Calculated properties

the gas-phase reaction Hf(NHtBu)(OMe)3 → Hf(NH2)(OMe)3 + Me2C=CH2
functional: ωB97M-V//PBE0-D3(BJ)
remark: not checked against measurements
Gibbs energy of reaction at 298 K and 1 bar: 11 kJ/mol